Computed values

Hf3Si3P8 [Imm2], neutral P vacancy (site 3 of 4), 28-atom cell, from the pure elements | LDA | defect formation energy: 0.21 eV
Ga₂TeS₂ [P1] | PBE | average electron effective mass: 0.23 m_e